DFT results

clean Mo(110) compared with amorphous SiO2 with an OH density of 4.1 nm⁻², initial uptake of MoOF4 after the inhibitor acetylacetone (enol) (100 Pa; a full layer wherever it stays), p_precursor = 10 Pa by transition-state theory on optB88-vdW//r²SCAN+rVV10 (no better than guessing on published processes) (remark: r2SCAN+rVV10 missed its lab check on sticking probabilities; first steps on ideal surfaces, not a film's selectivity; one patch of a glass that a learned potential made; the limits are for a further step that takes 1 s or no time; the slab has a lower form; this approach missed its lab check on selectivity; uptake on Mo(110) is rough) -> lower limit of log10 of the uptake-rate ratio Mo(110)/SiO2 at 250 °C -10.3, lower limit of log10 of the uptake-rate ratio Mo(110)/SiO2 at 400 °C -11.2, lower limit of log10 of the uptake-rate ratio Mo(110)/SiO2 at 550 °C -11.5, log10(uptake rate on Mo(110) / uptake rate on SiO2) at 250 °C, upper limit -4.7, log10(uptake rate on Mo(110) / uptake rate on SiO2) at 400 °C, upper limit -3.9, log10(uptake rate on Mo(110) / uptake rate on SiO2) at 550 °C, upper limit -3.1